DFT results

Formula, System, Theory, Remark, "Log10 of the net rate per site in s⁻¹, ignoring competing reactions (150 °C)", "Log10 of the net rate per site in s⁻¹, ignoring competing reactions (250 °C)", "Log10 of the net rate per site in s⁻¹, ignoring competing reactions (350 °C)", "Log10 of the net rate per site in s⁻¹, ignoring competing reactions (450 °C)"
a-Si3N4 with 4.3 NH2/nm² and 4.3 NH/nm², "reaction N-H* + Ru(EtCp)(dmpd) → N-Ru(EtCp)* + Hdmpd (Ru(EtCp)(dmpd) = (2,4-dimethylpentadienyl)(ethylcyclopentadienyl)ruthenium), A = 1.16 nm², P = 10 Pa", transition-state theory on r2SCAN+rVV10, "this method missed its lab check on sticking probabilities; crowded by its periodic images; its edge-sharing tetrahedra may be unusually reactive; one patch of a glass that a learned potential made; the product can fall back, so it assumes a further step that takes 1 s; the saddle may be that of another motion; the slab has a lower form", -12.9, -10.7, -8.2, -6.4